## RuF5* + Si* → RuF4* + SiF* on Ru(0001)
optB88-vdW//rev-vdW-DF2 results
remark: this method puts whole depositions too far uphill
reaction energy (each species adsorbed separately): -1.66 eV

## reaction Mo((CH3)3CN)2(N(CH3)2)2* → Mo((CH3)3CN)(N(CH3)2)2* + (CH3)3CN* on Mo(321)
r²SCAN+rVV10//rev-vdW-DF2 results
remark: this method puts whole depositions too far uphill
reaction energy (each species adsorbed separately): -2.23 eV